Q: What does r2SCAN give for Al on Hf's site next to interstitial H in HfZrO4 (space group Pc) (polar orthorhombic phase, Hf and Zr in alternate (001) planes, charge -2, C1 symmetry, local vibrational mode: the 3rd highest of 3)?
A: The isotope shift of the harmonic wavenumber (D in place of the defect's H) is -280.7 cm-1, the harmonic H/D wavenumber ratio (D in place of the defect's H) is 1.347 and the isotope shift of the harmonic wavenumber (¹⁸O in place of ¹⁶O at an O 2.28 Å from the defect's H) is -1.8 cm-1.